According to rev-vdW-DF2//r2SCAN+rVV10, 3-hexyne adsorbed on amorphous SiO2 with 4.1 Si-CH3 per nm² (molecular adsorption, coverage 0.69 nm⁻²) (remark: not checked against measurements; one small patch, and a learned potential made the glass; at best metastable, as a reacted form is lower in r2SCAN+rVV10) has an adsorption energy, defined as E(adsorbate/surface) − E(surface) − E(free adsorbate) of -0.62 eV.